amorphous In-Ga-Zn oxide (In:Ga:Zn = 1:2:1), Zn atom (bonded to 4 O at 1.90 to 2.04 Å), defect-free, quenched sample 6
functional: LAK on r2SCAN geometries
remark: such values missed their lab check; a learned potential made the glass
nuclear quadrupole coupling constant C_Q of ⁶⁷Zn: 25.0 MHz

α-quartz SiO2(0001) with 9.7 F per nm², after replacing 2.8 O per nm² by 2 F each, 1.44 nm² supercell
functional: r2SCAN+rVV10
remark: from a provisional projection
average Si-O back-bond ICOHP before surface modification (bonds that stay intact, surface Si that receives 1 added F): -9.15 eV
average Si-O back-bond ICOHP after surface modification (unbroken bonds, surface Si with 1 added F): -9.29 eV

reaction Hf(NH3)Cp2Cl* → Hf(NH2)Cp2Cl* + H* on Hf/N-terminated HfN(100)
functional: optB88-vdW//rev-vdW-DF2
remark: this method puts whole depositions too far uphill
reaction energy with each species adsorbed separately: -2.59 eV

fluorinated rutile TiO2(110), with 5.2 terminal F and 5.2 bridging F per nm²
functional: r2SCAN+rVV10
remark: this level lies at the slab's back; the surface is metastable, as it has a lower form; a thin slab's edges, which may be those of its other face
E_CBM − E_vac: -6.96 eV

γ-InSe (R3m) with Ge on 3.12% of the In sites (5.3×10²⁰ cm⁻³), bulk layered crystal, periodic array of neutral dopants, site beside 3 Se and 1 In (in its layer's upper half, along z), at the undoped r2SCAN+rVV10 lattice, site symmetry 3m
functional: r2SCAN+rVV10
remark: not checked against measurements; another form is close in energy, and other methods may prefer it
mean radius R1 of the first coordination shell of Ge: 2.617 Å
minimum nearest-neighbour distance of Ge: 2.542 Å
max. Ge NN distance: 2.842 Å
Ge off-center displacement: 0.11 Å
M_tot per dopant: 0.93 μB
mean bond distance between the atom to be replaced and its first neighbours in the perfect host crystal: 2.680 Å

wurtzite aluminium nitride, Hf_Al-Ti_Al associate, charge +1, spin 1/2, about Cs symmetry, nucleus: Al with 4 N at 1.87 to 1.90 Å, 3.17 Å from the atom with the most spin, mean of 2 alike
functional: PBEsol on HSE06 geometries
remark: the isotropic part lacks core polarization
²⁷Al isotropic hyperfine coupling constant: 9.31 MHz
axial part b of the aluminum-27 hyperfine interaction (A∥ = A_iso + 2b): 0.84 MHz

monoclinic hafnium(IV) oxide, Al_Hf-Al_Hf associate, charge -1, spin 1/2, about C1 symmetry, nucleus: Hf with 7 O at 2.02 to 2.32 Å, 2.18 Å from the atom with the most spin
functional: r2SCAN on HSE06 geometries
remark: this charge is never the stable one; the isotropic part lacks core polarization
¹⁷⁷Hf Fermi contact hyperfine interaction: -2.48 MHz
¹⁷⁷Hf anisotropic hyperfine parameter b (A∥ = a + 2b): 1.29 MHz

NH2/NH-terminated β-Si3N4(0001) (6.0 NH2 nm⁻², 6.0 NH nm⁻²), band of the antisymmetric deformation of CH3 bonded to C (4 modes per cell) at the reacting site after the step Ru(dmbd)(CO)3 → Ru(dmbd)(CO)2* + CO (dmbd = 2,3-dimethylbutadiene), 1.5 nm² surface cell
functional: rev-vdW-DF2
remark: such values missed their lab check in r2SCAN+rVV10; the product may have lower forms
harmonic band position averaged over modes with intensities as weights: 1428 1/cm

ordered Hf0.5Zr0.5O2 [Pc], Ta_Hf-Y_Zr associate, polar orthorhombic phase, Hf and Zr in alternate (001) planes, charge +1, spin 1/2, about C1 symmetry, nucleus: O with 2 Hf at 2.11 to 2.16 Å, 1 Y at 2.38 Å and 1 O at 2.39 Å, with the most spin
functional: r2SCAN on HSE06 geometries
remark: a lower, rearranged state exists; in a test radical the isotropic part was over 25% off the all-electron value
¹⁷O isotropic hyperfine coupling constant: -78.4 MHz
¹⁷O dipolar hyperfine coupling T (A∥ = a_iso + 2T): -90.1 MHz

wurtzite GaN [P63mc], Ge on Ga's site next to a vacancy of Ga, net spin 2 μB at charge 0 and 1 μB at charge -1
functional: DD-r2SCAN
remark: such values missed their lab check
classical (Franck-Condon) emission energy for radiative electron capture at charge 0: 1.28 eV
vertical photoionization energy for electron emission from charge state -1: 2.51 eV
Eem^vert (h⁺ capture, initial q = -1): 1.18 eV
vertical optical transition energy for hole ionization at q = 0: 2.41 eV

a-Al2O3 on a-InGaZnO4, O atom (bonded to 2 Al at 1.69 to 1.82 Å and 1 Ga at 1.84 Å; 3.2 Å from the defect's centre; 0.1 Å into the amorphous Al2O3 from the interface) at an O vacancy with added F (charge +1; 0.7 Å into the amorphous Al2O3 from the interface) in a stack
functional: HSE06 ΔSCF
remark: atoms' shifts narrowly missed their lab check; one small model of the interface; includes a wider rearrangement of the stack
ΔBE (O 1s, same atom, with defect minus without): 0.81 eV

amorphous indium-gallium oxide (1:2 In:Ga), Ga atom (bonded to 4 O at 1.83 to 1.92 Å), melt-quench model no. 4, without defects
functional: LAK on r2SCAN geometries
remark: such values missed their lab check; a learned potential made the glass
C_Q(⁷¹Ga): -17.7 MHz